Simulation summary

orthorhombic CaYPdGa in Amm2 / r²SCAN / density of states at the Fermi energy 0.94 per eV per atom
monoclinic ZnAl5 in Cm / r²SCAN / density of states at the Fermi energy 0.38 per eV per atom
tetragonal Y2RhAl8 in P4/mmm / r²SCAN / density of states at the Fermi energy 0.29 per eV per atom
NbPtCuZn in F-43m / r²SCAN / density of states at the Fermi energy 0.21 per eV per atom
hexagonal Y3Mg3CuAgGa in P-6 / r²SCAN / density of states at the Fermi energy 0.69 per eV per atom
trigonal CaY2Se3 in P-3m1 / r²SCAN / density of states at the Fermi energy 0.32 per eV per atom
La2Pd3Al4Ge in P-4m2 / r²SCAN / density of states at the Fermi energy 0.59 per eV per atom
tetragonal Ba5Pd2Ag in I4/mcm / r²SCAN / density of states at the Fermi energy 0.66 per eV per atom
monoclinic Sc2Ru3Ga5 in C2/c / r²SCAN / density of states at the Fermi energy 0.45 per eV per atom
Sr2Pd3Ga in P63/mmc / r²SCAN / density of states at the Fermi energy 0.52 per eV per atom
orthorhombic CoNi5Al6 in Cmmm / r²SCAN / density of states at the Fermi energy 0.36 per eV per atom
orthorhombic Fe3Ni2 in Immm / r²SCAN / density of states at the Fermi energy 0.64 per eV per atom
tetragonal WRh5Ga4 in P4/mmm / r²SCAN / density of states at the Fermi energy 0.38 per eV per atom
monoclinic La6Sb2Se3S in C2/m / r2SCAN+rVV10 / density of states at the Fermi energy 0.42 per eV per atom
tetragonal LaNiO3 in I4/mcm / r2SCAN+U / density of states at the Fermi energy 0.12 per eV per atom
hexagonal Ca3PtSn3Bi2 in P-62m / r2SCAN+rVV10 / density of states at the Fermi energy 0.40 per eV per atom
tetragonal TiCu5Ga2 in P4/mmm / r²SCAN / density of states at the Fermi energy 0.38 per eV per atom
La3Pd3Cu2 in Cmcm / r²SCAN / density of states at the Fermi energy 0.54 per eV per atom
tetragonal BaTaRuAs2 in I-4m2 / r²SCAN / density of states at the Fermi energy 0.55 per eV per atom
tetragonal TiPd6Pt in P4/mmm / r²SCAN / density of states at the Fermi energy 0.95 per eV per atom
orthorhombic Sc3HfZr4 in Pmm2 / r²SCAN / density of states at the Fermi energy 1.10 per eV per atom
monoclinic In4Se3S2 in C2/m / r2SCAN+rVV10 / density of states at the Fermi energy 0.22 per eV per atom
LaFeGeSi in P21/m / r²SCAN / density of states at the Fermi energy 0.38 per eV per atom
FeRh2Pd in R-3m / r²SCAN / density of states at the Fermi energy 1.30 per eV per atom